{"formula": "SrBaRhO4", "sg": "I4mm, #107", "case": "+2.4% (001) biaxial strain, out-of-plane dimension fixed", "xc": "PET-OMat-S (machine-learned potential)", "E_strained − E_unstrained [meV/atom]": 12.51, "mean biaxial stress (tension positive) [GPa]": 5.213}
{"formula": "InGaAl2O6", "sg": "R3, #146", "case": "ε = +2% along [0001], all other strain components zero", "xc": "DFT-r2SCAN", "E_strained − E_unstrained [meV/atom]": 4.304, "σ (uniaxial, tension positive) [GPa]": 6.995}
{"formula": "SeS2", "sg": "C2", "case": "+2% biaxial strain in the (010) plane, other dimensions held", "xc": "PET-MAD-S 1.6+D3(BJ) (machine-learned potential)", "remark": "doubtful: it relaxed to a cell whose proportions differ from the given one's by over 8%", "E_strained − E_unstrained [meV/atom]": 4.389, "mean biaxial stress (tension positive) [GPa]": 1.181}
{"formula": "orthorhombic CaCl2", "sg": "Pnnm", "case": "+2% biaxial strain in the (100) plane", "xc": "MACE-MPA-0 (machine-learned potential)", "remark": "doubtful", "E_strained − E_unstrained [meV/atom]": 2.832, "mean biaxial stress (tension positive) [GPa]": 0.743}
{"formula": "GaSe", "sg": "P63/mmc, #194", "case": "under biaxial strain of +3% in the (11-20) plane", "xc": "PET-OMAD-S (machine-learned potential)", "E_strained − E_unstrained [meV/atom]": 12.34, "mean biaxial stress (tension positive) [GPa]": 3.180}
{"formula": "ScInNb2S4Se4", "case": "two-dimensional (2D) nanosheet, +2% in-plane biaxial strain", "xc": "PET-MAD-S 1.6 (machine-learned potential)", "E_strained − E_unstrained [meV/atom]": 5.641, "mean in-plane stress (σxx + σyy)/2 (negative in compression) [N/m]": 1.120}
{"formula": "α-Ga", "case": "-4.5% (001) biaxial strain, out-of-plane dimension fixed", "xc": "PET-OMAD-S (machine-learned potential)", "E_strained − E_unstrained [meV/atom]": 37.92, "mean biaxial stress (tension positive) [GPa]": -7.988}
{"formula": "Pb4TeSe3", "sg": "Pm-3m", "case": "-1.2% uniaxial strain along [111]", "xc": "DFT-PBE", "E_strained − E_unstrained [meV/atom]": 0.674, "σ (uniaxial, tension positive) [GPa]": -0.560}
{"formula": "Ge3Si3N8", "sg": "R-3m, #166", "case": "ε = +3.6% along [1-100], all other strain components zero", "xc": "DFT-PBEsol", "remark": "doubtful", "E_strained − E_unstrained [meV/atom]": 20.16}
{"formula": "MnFeNi2", "sg": "C2/m, #12", "case": "uniaxial strain ∥ [100]: +1%", "xc": "MACE-MPA-0 (machine-learned potential)", "remark": "not the ground state", "E_strained − E_unstrained [meV/atom]": 1.067, "σ (uniaxial, tension positive) [GPa]": 2.955}
{"formula": "In3Sn", "sg": "Cmmm, #65", "case": "under biaxial strain of -1.5% in the (010) plane", "xc": "DFT-r2SCAN", "remark": "doubtful", "E_strained − E_unstrained [meV/atom]": 3.287}
{"formula": "SnSiO4", "sg": "Cmmm, #65", "case": "under biaxial strain of -0.5% in the (001) plane", "xc": "PET-MAD-S 1.6 (machine-learned potential)", "E_strained − E_unstrained [meV/atom]": 0.699, "mean biaxial stress (tension positive) [GPa]": -2.282}
{"formula": "Na2O", "sg": "Fm-3m", "case": "+1.6% biaxial strain in the (110) plane", "xc": "DFT-PBE", "E_strained − E_unstrained [meV/atom]": 2.316, "mean biaxial stress (tension positive) [GPa]": 1.460}
{"formula": "t-ZrO2", "case": "uniaxial strain ∥ [100]: -1%", "xc": "rigid-ion Morse (force field)", "remark": "doubtful: this method may have relaxed the cell to another structure than the given one", "E_strained − E_unstrained [meV/atom]": 1.200, "σ (uniaxial, tension positive) [GPa]": -3.555}
{"formula": "Hf2TiSnO8", "sg": "Immm, #71", "case": "uniaxial strain ∥ [010]: +1.5%", "xc": "SevenNet-l3i5 (machine-learned potential)", "E_strained − E_unstrained [meV/atom]": 2.601, "σ (uniaxial, tension positive) [GPa]": 4.545}
{"formula": "hcp Cd", "sg": "P63/mmc, #194", "case": "under biaxial strain of -1.5% in the (10-10) plane", "xc": "DFT-PBEsol", "remark": "doubtful", "E_strained − E_unstrained [meV/atom]": 4.574}
{"formula": "GeSi2O6", "sg": "C2, #5", "case": "uniaxial strain ∥ [001]: +1.2%", "xc": "DFT-PBEsol", "E_strained − E_unstrained [meV/atom]": 0.484, "σ (uniaxial, tension positive) [GPa]": 1.052}
{"formula": "β-GaS", "sg": "P63/mmc", "case": "+4.5% biaxial strain in the (0001) plane", "xc": "DFT (LDA)", "E_strained − E_unstrained [meV/atom]": 35.27, "mean biaxial stress (tension positive) [GPa]": 5.627}
{"formula": "TiNbSi4", "sg": "Pmma", "case": "-1.5% biaxial strain in the (001) plane", "xc": "PET-OMat-S (machine-learned potential)", "E_strained − E_unstrained [meV/atom]": 6.812, "mean biaxial stress (tension positive) [GPa]": -5.040}
{"formula": "Ag2Cu2Al3", "sg": "I4mm, #107", "case": "under biaxial strain of +1% in the (001) plane", "xc": "SevenNet-l3i5 (machine-learned potential)", "remark": "doubtful: it relaxed to a cell whose proportions differ from the given one's by over 8%", "E_strained − E_unstrained [meV/atom]": 0.383, "mean biaxial stress (tension positive) [GPa]": 0.443}
{"formula": "Ru6Ir", "sg": "P-3m1", "case": "-0.8% biaxial strain in the (10-10) plane", "xc": "SevenNet-0 (machine-learned potential)", "E_strained − E_unstrained [meV/atom]": 1.005, "mean biaxial stress (tension positive) [GPa]": -1.498}
{"formula": "InGa6AlN8", "sg": "Pm, #6", "case": "under biaxial strain of -1% in the (010) plane", "xc": "DFT-PBEsol", "E_strained − E_unstrained [meV/atom]": 2.687, "mean biaxial stress (tension positive) [GPa]": -3.655}
{"formula": "HfTiO4", "sg": "Pmmm", "case": "-0.75% uniaxial strain along [010]", "xc": "PET-OMat-S (machine-learned potential)", "E_strained − E_unstrained [meV/atom]": 0.805, "σ (uniaxial, tension positive) [GPa]": -2.925}
{"formula": "Hf3ZrO8", "sg": "P-4m2, #115", "case": "under biaxial strain of +3% in the (100) plane", "xc": "SevenNet-0 (machine-learned potential)", "E_strained − E_unstrained [meV/atom]": 11.89, "mean biaxial stress (tension positive) [GPa]": 4.884}
{"formula": "CdZn7S6Te2", "sg": "P3m1, #156", "case": "under biaxial strain of +1.5% in the (11-20) plane", "xc": "PET-OMAD-S (machine-learned potential)", "E_strained − E_unstrained [meV/atom]": 3.464, "mean biaxial stress (tension positive) [GPa]": 1.673}
{"formula": "GeSi3O8", "sg": "Cmmm, #65", "case": "under +1.12% shear between [010] and [001]", "xc": "SevenNet-l3i5+D3(BJ) (machine-learned potential)", "E_strained − E_unstrained [meV/atom]": 0.557, "shearing stress [GPa]": 1.930}
{"formula": "WMo", "sg": "Cmmm, #65", "case": "ε = +1.6% along [001], all other strain components zero", "xc": "DFT-PBE", "remark": "doubtful", "E_strained − E_unstrained [meV/atom]": 5.581}
{"formula": "SnGeTe2", "sg": "P4/mmm, #123", "case": "under biaxial strain of +2% in the (001) plane", "xc": "AM05", "E_strained − E_unstrained [meV/atom]": 9.790, "mean biaxial stress (tension positive) [GPa]": 2.587}
{"formula": "alpha-GaAsO4", "case": "under biaxial strain of +1% in the (0001) plane", "xc": "SevenNet-l3i5 (machine-learned potential)", "E_strained − E_unstrained [meV/atom]": 0.517, "mean biaxial stress (tension positive) [GPa]": 0.558}
{"formula": "FeGeSi", "sg": "Fmmm, #69", "case": "+3% (001) biaxial strain, out-of-plane dimension fixed", "xc": "MACE-MPA-0 (machine-learned potential)", "E_strained − E_unstrained [meV/atom]": 21.18, "mean biaxial stress (tension positive) [GPa]": 8.026}
{"formula": "TaNbW5Mo", "sg": "R3m, #160", "case": "under biaxial strain of -1.6% in the (0001) plane", "xc": "SevenNet-l3i5 (machine-learned potential)", "E_strained − E_unstrained [meV/atom]": 9.284, "mean biaxial stress (tension positive) [GPa]": -5.748}
{"formula": "FePtNi2", "sg": "Pmma, #51", "case": "under biaxial strain of -1.5% in the (100) plane", "xc": "PET-OMat-S (machine-learned potential)", "E_strained − E_unstrained [meV/atom]": 6.361, "mean biaxial stress (tension positive) [GPa]": -5.338}